TM gives monoclinic Au3Ni4 in C2/m (ferromagnetic order) a density of states N(E) averaged over approximately E_F ± 0.4 eV of 1.175 states/eV per atom, a spin polarization near the Fermi level of -59.16 % and a maximum local spin moment of 0.582 Bohr magnetons.